DFT results

compound; space group; system; functional; remark; highest phonon wavenumber at q = 0 (without LO–TO splitting) [1/cm]
Au1 Br2 Cl2 K2; Cmmm, No. 65; -0.5% equibiaxial strain in (001); DFT (PBEsol); without LO-TO splitting; 268
Ti4Al3; P6/mmm; +3% shear strain between [1-100] and [0001]; EAM (force field); "doubtful: it relaxed to a cell whose proportions differ from the given one's by over 8%; without LO-TO splitting"; 409